Computed values

Task: estimate the rev-vdW-DF2 result for Ir(100) with adsorbed C6H6.
Answer: shortest C–Ir bond length between adsorbate and surface 2.13 Å and largest C-C bond length inside the adsorbate 1.47 Å